DFT results

CoSi2 in Fm-3m, #225, one added atom of chlorine, on a Co site, having kicked out the Co atom by r2SCAN meta-GGA (remark: not checked against measurements; probably only metastable against splitting into two defects) -> formation energy relative to that of Cl's most stable site (extreme Co-rich limit, where a native defect costs no energy) 0.60 eV, formation energy relative to that of Cl's most stable site (extreme Si-rich limit, where a native defect costs no energy) 1.33 eV, formation energy relative to that of Cl's most stable site (chemical potentials midway between their two extremes) 0.86 eV